Within r2SCAN meta-GGA, RuFe2Al3 in P4/mmm (remark: doubtful: it relaxed to a cell whose proportions differ from the given one's by over 8%) is found to have a magnetic moment of 0.67 μB per atom.